Simulation summary

Calculations on rhombohedral ordered Sn0.5Ge0.5 (space group R3m) (+3% equibiaxial strain in (0001)) with GFN1-xTB (tight binding) yield an energy relative to the unstrained cell of 13.31 meV/atom and a mean in-plane stress, positive in tension of 2.238 GPa.
Calculations on Cs3TiF7 (space group P4/mbm) (-1.2% biaxial strain in the (001) plane) with PET-MAD-S 1.6 (machine-learned potential) yield an energy relative to the unstrained cell of 0.686 meV/atom and a mean in-plane stress, positive in tension of -0.479 GPa.
Calculations on monoclinic ordered Co2Hf0.5Zr0.5Si2 (space group C2/m) (-0.8% equibiaxial strain in (001)) with PET-OMat-S (machine-learned potential) yield an energy relative to the unstrained cell of 1.743 meV/atom and a mean in-plane stress, positive in tension of -2.629 GPa.
Calculations on a sheet of Mo2S3Se (-1.2% biaxial strain in its plane) with DFT (PBEsol) yield an energy relative to the unstrained cell of 4.694 meV/atom and a mean in-plane stress, positive in tension of -2.078 N/m.
Calculations on tetragonal AlCuPt2 (space group P4/mmm) (uniaxially strained by +1.5% along [110]) with EAM (force field) (remark: doubtful: it relaxed to a cell whose proportions differ from the given one's by over 8%) yield an energy relative to the unstrained cell of 1.684 meV/atom and a uniaxial stress, positive in tension of 2.538 GPa.
Calculations on PtNi4 (space group R-3m) (+2% biaxial strain in the (0001) plane, other dimensions held) with EAM (force field) yield an energy relative to the unstrained cell of 11.33 meV/atom and a mean in-plane stress, positive in tension of 7.280 GPa.
Calculations on beta-dilithium sulfate (space group P21/c) (-2.25% strain along the [010] axis, no transverse cell relaxation) with DFT (r2SCAN) yield an energy relative to the unstrained cell of 1.500 meV/atom and a uniaxial stress, positive in tension of -1.831 GPa.
With PET-MAD-S 1.6 (machine-learned potential), we obtain for trigonal AlGaNAs (space group P3m1) (-3% biaxial (0001) strain at constant perpendicular cell length) an energy relative to the unstrained cell of 20.93 meV/atom and a mean in-plane stress, positive in tension of -7.169 GPa.
With DFT (PBE), we obtain for tetragonal germanium oxide (+1% equibiaxial strain in (100)) an energy relative to the unstrained cell of 2.033 meV/atom and a mean in-plane stress, positive in tension of 3.626 GPa.
Calculations on a 2D form of CrVCl6 (in-plane uniaxial ε = -0.5%, ⊥ shortest lattice translation) with DFT (PBEsol) (remark: doubtful: the cells may differ in a second way, such as a distortion that only some of them made, so their differences needn't come from the stated change) yield an energy relative to the unstrained cell of -0.528 meV/atom and a uniaxial stress, positive in tension of -0.046 N/m.
Calculations on monoclinic Sc3Y2N5 (space group C2/m) (sheared by +3.6% between the [001] and [010] axes) with PET-OMat-S (machine-learned potential) yield an energy relative to the unstrained cell of 6.600 meV/atom and a shear stress of 4.586 GPa.
Calculations on tetragonal ordered Cs0.5K0.5HF2 (space group I422) (+2.4% equibiaxial strain in (001)) with DFT (PBEsol) yield an energy relative to the unstrained cell of 1.871 meV/atom and a mean in-plane stress, positive in tension of 1.114 GPa.